When BeTaB (C2/m, #12) (start: r²SCAN) is calculated with G0W0 from r²SCAN, the G0W0 quasiparticle lifetime of electrons 2 eV above the Fermi level is 26.6 fs, the mean free path for inelastic scattering of 2 eV electrons at the G0W0 level is 15.8 nm, the hot-hole lifetime at 2 eV (G0W0) is 28.5 fs, the inelastic scattering length of holes at 2 eV in the G0W0 approximation is 9.8 nm and the mean free path for inelastic scattering of 5 eV electrons at the G0W0 level is 1.7 nm.